When Ti(OiPr)4 adsorbed on 4H-SiC(0001), with one H on each top Si atom (coverage 0.64 per nm², intact) is calculated with r2SCAN+rVV10, the minimum non-bonding separation of adsorbate Ti from surface H is 3.38 angstrom and the largest adsorption-induced change in Ti-O bond length is -0.010 angstrom.
We ran r2SCAN+rVV10 on Ti(OMe)4 adsorbed on Si0.5Ge0.5(100)-(2×1), with one H on each dimer atom (coverage 0.82 per nm², intact) (remark: one random arrangement of the alloy) and found that its minimum non-bonding separation of adsorbate Ti from surface H is 2.84 angstrom, its largest adsorption-induced change in Ti-O bond length is 0.034 angstrom and its largest adsorption-induced change in C-O bond length is 0.014 angstrom.